Q: What does HSE06 on r2SCAN geometries give for the 18 Ga atoms in amorphous In-Ga-Zn-O (In:Ga:Zn = 1:1:2) (melt-quench model no. 7, without defects) (remark: such values missed their lab check; a learned potential made the glass)?
A: The mean absolute ⁷¹Ga quadrupolar coupling constant C_Q over all sites is 16.5 MHz and the mean absolute ⁷¹Ga C_Q of the 17 GaO4 sites is 16.2 MHz.

Q: What does r2SCAN on r2SCAN+rVV10 geometries give for intact adsorbed ZnEt2 on bare a-Al₂O₃ (adsorbate coverage of 0.90 per nm²) (remark: one small patch, and a learned potential made the glass; at best metastable, as a reacted form is lower; a bond of the surface opens)?
A: The change in vacuum level on adsorption (after minus before) is -0.35 eV.

Task: estimate the r2SCAN+rVV10 result for the reaction Hf* + 4 F* + 2 HCOOH(g) → Hf vacancy + HfF2(HCOO)2(g) + 2 HF(g) at a top Hf atom (originally bonded to 6 F; already out on the surface, 6.3 Å from its lattice site) on fluorinated monoclinic HfO2(-111), with 18.3 F per nm² (in a rebuilt form of the surface, 1.31 nm² cell) (remark: this method missed its lab check on which materials etch; the surface has many rebuilt forms, and lower ones may exist; the surface is metastable, as it has a lower form).
Answer: overall reaction energy per atom removed 2.88 eV

Q: What does r2SCAN+rVV10 give for the removal of one surface atom as SnBr4(g) on initially bare rutile SnO2(110), after replacing 7.0 O per nm² by 2 Br each (1.29 nm² cell) (remark: not checked against measurements; a rebuilt layer, which a real surface needn't reach; an upper bound; sensitive to the slab's thickness)?
A: The energy cost of removal at the easiest site found, with any ligands abstracted from the surface is 1.35 eV.

Task: estimate the r2SCAN on HSE06 geometries result for Cu on Zn's site next to Na on Zn's site in wurtzite ZnO (P63mc) (charge 0, spin 1, about Cs symmetry, nucleus: Zn with 4 O at 1.95 to 2.04 Å, 3.23 Å from the atom with the most spin, mean of 2 alike).
Answer: ⁶⁷Zn quadrupolar coupling constant C_Q 11.1 MHz and integrated spin magnetization in the atom's Voronoi volume 0.008 electrons

Q: What does PW6B95-D3(BJ)//ωB97X-D3(BJ) (ωB97X-V for some structures) give for the gas-phase reaction between W(CH₃)₆ and atomic O yielding W(CH₂)(CH₃)₅ and OH by abstraction (remark: the same calculation in ωB97M-V missed its lab check on activation energies)?
A: The activation enthalpy at 298 K relative to the separated reactants on the triplet surface is -13.0 kJ mol⁻¹.

Q: What does r2SCAN+rVV10//rev-vdW-DF2 give for CH3 adsorbed on Al-terminated RuAl(100) precovered with 1.9 dmbd per nm² (1.61 nm² cell, dmbd: 2,3-dimethylbutadiene) (remark: the same calculation in rev-vdW-DF2 missed its lab check on clean surfaces; the clean surface's cell may differ in width)?
A: The weakening of adsorption relative to the clean surface (positive if weaker) is 0.03 eV.

Q: What does HISS give for interstitial C near the interface of nitrided SiO2 on 4H-SiC(11-20) (0.1 Å into the amorphous SiO2 from interface 2, bonded to 1 H + 1 N + 1 Si at charge +2, bonded to 1 O + 2 Si at charge -2, Fermi level at the VBM of 4H-SiC, against graphite) (remark: one site in one model; includes a wider rearrangement of the stack; its rebonding leaves an atom further out short of a bond; not converged with the cell's size; not checked against measurements)?
A: The defect formation energy in charge state -2 is 11.34 eV.

Q: What does r2SCAN+rVV10 give for a free-standing (010) slab of antipolar orthorhombic (Pbca) HfO₂ with 6 cation layers (indexed in a 10.0 × 5.2 × 5.0 Å basis, double-sided HF adsorption, 2 per side per 50 Å² cell) (remark: not checked against measurements)?
A: The mean cation Bader charge Q_B in cation layer 1 from the surface, averaged over the upper and lower faces is 2.66 e, the mean cation Bader charge Q_B in cation layer 2 from the surface, averaged over the upper and lower faces is 2.66 e and the mean cation Bader charge Q_B in cation layer 3 from the surface, averaged over the upper and lower faces is 2.66 e.

Task: estimate the r2SCAN+rVV10 result for the antipolar Pbca phase of Hf₀.₅Zr₀.₅O₂ with Ca and W substituted on 3.12% and 3.12% of the cation sites, respectively (zero stress, one Hf₁₅Zr₁₅CaWO₆₄ special quasirandom structure (SQS)).
Answer: volume per cation site 33.31 Å^3

Task: estimate the r2SCAN+rVV10 result for a lone Si atom on free-standing 2D h-BN with a 6-atom ring vacancy, the pore rim of 6 atoms each carrying one H (where the atom lands).
Answer: distance d from the membrane midplane 1.57 Å, Bader charge q on the Si atom 0.63 e, μ_Si (PAW sphere) 0.00 Bohr magnetons, distance d(Si–N) from the guest Si to the sheet's closest N 2.08 Å, distance d(Si–B) from the guest Si to the sheet's closest B 2.08 Å and maximum displacement of the membrane atoms 1.25 Å

Q: What does optB88-vdW//rev-vdW-DF2 give for loss of N(CH₃)₂ from cyclopentadienyl Al(N(CH₃)₂)2(Cp)* to give Al(N(CH₃)₂)(Cp)* and N(CH₃)₂* on the Al termination of NiAl(100) (remark: the same calculation in rev-vdW-DF2 missed its lab check)?
A: The saddle-point energy with respect to the gaseous reactant is -3.54 eV.

Q: What does r²SCAN give for a free-standing 1.19 nm thick (10-10) film of Re (P6₃/mmc) (10-atomic-layer slab, both surfaces Re-terminated and cut 0.80 Å above the next layer, T = 300 K, transport along [12̄10], projected onto atomic spheres)?
A: The fraction of the ballistic conductance carried by layer 1 from the top is 13.6 %, the fraction of the ballistic conductance carried by layer 2 from the top is 9.9 %, the fraction of the ballistic conductance carried by layer 3 from the top is 9.7 %, the fraction of the ballistic conductance carried by layer 4 from the top is 8.9 % and the fraction of the ballistic conductance carried by layer 5 from the top is 8.1 %.

Task: estimate the rev-vdW-DF2 result for COOH on Cp-precovered Rh(111) (1.3 Cp/nm²) (A = 1.57 nm²) (remark: this method missed its lab check on clean surfaces).
Answer: formation energy w.r.t. H₂O(g) + CH₄(g) + H₂(g) 1.08 eV

Q: What does LAK on r2SCAN geometries give for an O atom (neighbours Zn at 1.94 Å (which has 3 O), Zn at 1.97 Å (4 O), Zn at 1.99 Å (3 O), Zn at 2.03 Å (4 O); 2.61 Å from the defect) at an O vacancy (charge 0; the missing O was bonded to 2 In and 2 Zn; nearest metals In at 1.7 Å, Zn at 1.7 Å, In at 2.4 Å, Zn at 2.7 Å and Zn at 3.1 Å) in amorphous In-Ga-Zn-O (In:Ga:Zn = 5:1:6) (remark: such values missed their lab check; a learned potential made the glass)?
A: The C_Q(¹⁷O) is -2.01 MHz and the quadrupole asymmetry parameter η is 0.67.

Q: What does r2SCAN+rVV10 give for the band of the Ga-O stretch of O bonded to Ga and Si (mixed with the antisymmetric Si-Cl stretch of Cl bonded to Si; one mode per cell) at the reacting site before the step O-Si(SiCl3)Cl2* + H2O → O-Si(SiCl3)Cl(OH)* + HCl (earlier: Si2Cl6 binds at O-H and loses Cl as HCl; SiCl3 = trichlorosilyl) on amorphous InGaZnO₄ with a surface OH density of 6.9 nm⁻² (simulation cell of 1.2 nm²) (remark: not checked against measurements; one small patch, and a learned potential made the glass)?
A: The IR intensity per cell with the field normal to the surface is 85 km/mol.

Task: estimate the HISS result for interstitial H near the interface of GeO2 on Ge(111) (5.8 Å into the amorphous GeO2 from interface 1, bonded to 1 O at charge +1, bonded to 1 O at charge -1) (remark: one site in one model; shallow levels aren't counted; includes a wider rearrangement of the stack; its depth differs with its charge).
Answer: thermodynamically stable charge state across the entire band gap of Ge 1 e

Q: What does HSE06 give for substitutional Pd on the Ga site in zinc-blende GaAs (F4̄3m) (net charge 0, spin state S = 3/2, defect symmetry ~Td) (remark: the ground state is unsure)?
A: The sum of As atomic spin populations is 1.72 electrons, the sum of Ga atomic spin populations is 0.40 electrons and the sum of Pd atomic spin populations is 0.88 electrons.

Q: What does optB88-vdW on rev-vdW-DF2 geometries give for an ordered monolayer of the thiol C8H18S (R-SH → RS* + ½ H2, R = octyl) on clean (100) facet of TiC (molecular coverage 3.57 nm⁻², 1 per periodic cell) (remark: this kind of calculation missed its lab check; such changes were mostly too negative; noisy by about 0.05 eV)?
A: The work function change upon coating is -1.78 eV.

Task: estimate the optB88-vdW on rev-vdW-DF2 geometries result for an ordered monolayer of the phosphonic acid C7H9O3P (R-PO(OH)2 → RPO3H* + ½ H2, R = benzyl) on bare (111)-oriented platinum surface (molecular coverage 5 nm⁻², 2 per periodic cell) (remark: this kind of calculation missed its lab check; such changes were mostly too negative; noisy by about 0.05 eV).
Answer: work function change upon coating -1.87 eV

Q: What does LAK on r2SCAN geometries give for an O atom (bonded to 4 Zn; 3.87 Å from the defect) at interstitial H (charge +1; as a hydroxyl; nearest metals Zn at 2.3 Å, Zn at 2.4 Å, In at 2.6 Å, In at 2.8 Å and In at 2.9 Å) in amorphous indium zinc oxide with an atomic In:Zn ratio of 1:3 (remark: such values missed their lab check; a learned potential made the glass)?
A: The C_Q(¹⁷O) is 3.33 MHz.

Task: estimate the B3LYP-D4/C-PCM result for the first intermediate in the aqueous cleavage of the Si-O bond of SiF-O at a bridgehead of the cage Si(OSiH2O)3SiH (a cluster model of SiO2) by HF (3 further explicit waters, etchant at 1 mol/L, associative path; at this point: adduct).
Answer: Si–O distance to the leaving group 1.663 Å

Task: estimate the HSE06 on r2SCAN+rVV10 geometries result for a vacuum-separated ZrO₂ (001) slab containing 2 cation planes and constructed from the tetragonal structure (space group P42/nmc) (indexed in a 3.6 × 3.6 × 5.2 Å basis, double-sided H₂O adsorption, 2 per side per 26 Å² cell) (remark: not checked against measurements; it may have no barrier to the lower form; sensitive to the arrangement of H; only metastable).
Answer: magnitude of the vacuum-level step across the film 0.65 eV and ΔIP vs. bare film (bulk VBM reference, mean of both surfaces) -1.66 eV

Task: estimate the LAK ΔSCF on r2SCAN geometries result for an N atom (bonded to 6 Ti at 2.06 to 2.13 Å; 3.5 Å from the defect's centre; 2.1 Å into the electrode from the electrode's outer plane) at interstitial H (3.2 Å into the electrode from the electrode's outer plane) in a stack of HfO₂ (amorphous) contacted on both sides by TiN(001) (remark: atoms' shifts narrowly missed their lab check; one small model of the interface; the stack has a lower, rebuilt form).
Answer: N 1s BE (vs. E_F, calibrated to one measured line) 397.28 eV and N 1s XPS chemical shift from the mean line of the electrode interior in the defect-free stack 0.22 eV